Calculations on hexagonal Tb3CuSnS7 [P6_3, hexagonal] with r2SCAN meta-GGA (remark: signs depend on the cell's orientation) yield a r33 Pockels coefficient of 1.34 pm/V, a r51 Pockels coefficient of -0.66 pm/V, a r13 Pockels coefficient of -0.38 pm/V and a r41 Pockels coefficient of -0.06 pm/V.
With r2SCAN meta-GGA, we obtain for rhombohedral Ca2ZnMoO6 [R3, rhombohedral] (temp. 300 K) a κ_lat (a axis) of 3.0 W m⁻¹ K⁻¹, a phonon thermal conductivity along b of 3.0 W m⁻¹ K⁻¹ and a lattice part of the thermal conductivity along c of 2.8 W m⁻¹ K⁻¹.